Crystal  Symmetry  Method  Result
Rb4Y3PuO8  R-3m  DFT (r2SCAN)  hole mass (in the ab plane) 28 m_e; hole mass (along c) 39 m_e
CH6ClNO  Pbcm  r2SCAN+rVV10  hole mass (along c) 0.60 m_e; hole mass (along b) 5.5 m_e; hole mass (along a) 7.1 m_e
Ta9O21(AsO4)  I-4  DFT (r2SCAN)  hole mass (in the ab plane) 13 m_e; hole mass (along c) 9.6 m_e
monoclinic Ga2S3  Cc  DFT (r2SCAN)  hole mass (at 10° from c) 0.61 m_e; hole mass (at 10° from the normal to the bc plane) 3.4 m_e; hole mass (along b) 8.0 m_e
Sc2PdPtSb2  Pm  DFT (r2SCAN)  hole mass (at 7° from c) 0.35 m_e; hole mass (at 7° from the normal to the bc plane) 0.36 m_e; hole mass (along b) 0.37 m_e
Tl3CrF6  P2_1/c  r2SCAN+U  hole mass (at 11° from the normal to the bc plane) 4.4 m_e; hole mass (along b) 6.2 m_e; hole mass (at 11° from c) 6.7 m_e
NaCuCrCl6  C2  r2SCAN+U  hole mass (at 2° from [10−1]) 1.5 m_e
CaZnF4  Cmc2_1  DFT (r2SCAN)  hole mass (along a) 1.2 m_e; hole mass (along c) 13 m_e
C15H15ClN2O3  P-1  r2SCAN+rVV10  hole mass (at 4° from [110]) 2.4 m_e; hole mass (at 22° from a) 7.2 m_e
CuSeO3  P2_1/m  r2SCAN+rVV10  hole mass (along b) 3.1 m_e; hole mass (along a) 5.9 m_e
RaPbF4  P4/nmm  r2SCAN+rVV10  hole mass (in the ab plane) 2.5 m_e
KMnAsCl6  P312  r2SCAN+U+rVV10  hole mass (in the ab plane) 22 m_e; hole mass (along c) 41 m_e
K2PaU2Se6  C2/m  r2SCAN+rVV10  hole mass (along a) 3.6 m_e; hole mass (along b) 3.7 m_e
Sr2MnTiO6  P4/mmm  r2SCAN+U  hole mass (in the ab plane) 1.9 m_e; hole mass (along c) 1.8 m_e
Y4N2Te3  C2/m  r2SCAN+rVV10  hole mass (along b) 0.13 m_e; hole mass (at 23° from c) 0.65 m_e; hole mass (at 12° from [101]) 4.2 m_e
PtF4  P2_12_12_1  DFT (r2SCAN)  hole mass (along a) 6.9 m_e; hole mass (along b) 11 m_e; hole mass (along c) 13 m_e